CCHCC(ads) → CHC(ads) + C2(ads) on mixed-terminated (Al/Ir) IrAl(110) / optB88-vdW//rev-vdW-DF2 (remark: the same calculation in rev-vdW-DF2 missed its lab check) / activation barrier relative to the adsorbed reactant: 1.13 eV
dissociation of adsorbed cyclo[C(CHC)CH(O)CCHCHCH] into cyclo[C(CHC)CCHCHCCH(O)]* and H* on Ru(10-15) / r2SCAN+rVV10//rev-vdW-DF2 (remark: the same calculation in rev-vdW-DF2 missed its lab check) / activation barrier relative to the adsorbed reactant: 0.76 eV